| Crystal | Symmetry | System | Method | Remark | Result |
|---|---|---|---|---|---|
| Bi2 Li3 Tb1 | P-3m1 | - | LDA | - | density of states within about 0.2 eV of the Fermi level 2.848 states/eV per atom; spin polarisation near the Fermi level -97.09 %; largest spin moment on one atom 5.760 μB |
| Cu1 Ni1 Ti1 Zn1 | F-43m | - | r2SCAN-L | - | volume 12.9 Å³/atom |
| C1 La1 Zr1 | Pmmn | - | PBEsol | - | phonon-limited resistivity at 300 K 45.3 μΩ cm |
| Ag1 Cu2 I4 | P-42m | -2.4% biaxial strain in the (001) plane | PET-MAD-S 1.6 (machine-learned potential) | - | volume 32.1 Å³/atom |
| Cu1 In1 Se1 Sn1 Te3 | P1 | - | HSE06 | - | volume 31.8 Å³/atom |
| Al1 Co5 Ta2 | C222 | +2.4% uniaxial strain along [100], other dimensions held | PBEsol | - | lowest optical phonon at the zone centre (negative if imaginary) 83.10 cm⁻¹ |
| Cu2 Sb2 Th1 | P-3m1 | - | r2SCAN | - | computed band gap 0.00 eV |
| In1 O3 Y1 | Pna21 | on the lattice of BiInO3 | HSE06 | - | computed smallest direct gap 3.611 eV |
| Al1 Mo1 Pt2 | P4/mmm | - | LDA | - | lowest optical phonon at the zone centre (negative if imaginary) 88.12 cm⁻¹ |
| O2 Sc2 Se1 | P-3m1 | - | r2SCAN+rVV10 | - | volume 14.2 Å³/atom |
| I1 O1 Rb3 | Pm-3m | - | r2SCAN | - | computed band gap 1.01 eV |
| Co1 Fe3 Pt2 | P4/mmm | - | r2SCAN | - | elastic constant C13 170.1 GPa; elastic constant C33 290.9 GPa; elastic constant C44 117.4 GPa; largest spin moment on one atom 3.351 μB; Poisson's ratio (Hill average) 0.304; longitudinal speed of sound in a polycrystal 5.093 km/s |
| C4 V3 | Immm | on the lattice of V3B4 | r2SCAN | - | mean distance to the nearest neighbour 1.839 Å; mean distance from the C site to its first shell of neighbours 1.960 Å |
| Li1 Pd3 Pt2 | P4/mmm | - | HSE06 | - | computed band gap 0.00 eV |
| Ge1 Si2 | Imma | -3% biaxial strain in the (001) plane | LDA | - | energy relative to the unstrained cell 20.02 meV/atom; mean in-plane stress, positive in tension -5.387 GPa |
| Cd3 Ge1 I8 | R-3m | -0.5% biaxial strain in the (0001) plane | rVV10 | - | computed band gap 1.49 eV |
| Cu2 Pt1 Rh1 | Cmmm | - | PET-OMat-S (machine-learned potential) | without LO-TO splitting | top optical phonon 244 cm-1 |
| Co1 Fe3 Ni2 | P4/mmm | - | r2SCAN | - | volume 11.2 Å³/atom |
| A15 Cr3Si | - | -1% biaxial strain in the (111) plane | r2SCAN | without LO-TO splitting | top optical phonon 441 cm-1 |
| Hg1 Se2 Sn1 | R3m | - | PET-MAD-S 1.6 (machine-learned potential) | without LO-TO splitting | top optical phonon 150 cm-1 |
| ordered Ga0.5Al0.5BN2 | Amm2 | +0.8% biaxial strain in the (001) plane | r2SCAN | - | volume 8.3 Å³/atom |
| NaKInGaF6 | F-43m | +1.5% shear strain between [001] and [110] | PET-OMat-S+D3(BJ) (machine-learned potential) | - | energy relative to the unstrained cell 0.159 meV/atom; shear stress 0.246 GPa |
| Cd2 Cu1 Ti6 | Fmmm | +0.75% uniaxial strain along [010] | HSE06 | - | computed band gap 0.00 eV |
| Sc2InAlN4 | R-3m | +1.5% biaxial strain in the (0001) plane | PBEsol | - | energy relative to the unstrained cell 6.992 meV/atom; mean in-plane stress, positive in tension 6.953 GPa |